Computed values

[PBEsol ΔSCF on r²SCAN+rVV10 geometries] (2×2)-O/Ru(0001) (0.25 ML, hcp hollow), surface Ru atom (bonded to O and 9 Ru, and to O and Ru of the adsorbate; 1.0 Å below the adsorbate-free surface's top heavy atom; one of 2 alike) beside reacted RuO4 (split into O2Ru (on Ru) and 2 × O (on Ru)), coverage 0.99 per nm² (remark: its lab check passed, but had no case like this; other products may be lower): Ru 3d5/2 XPS peak position on a Fermi-referenced binding-energy scale calibrated with one measured line = 280.44 eV, Ru 3d5/2 BE shift from the substrate signal = 0.44 eV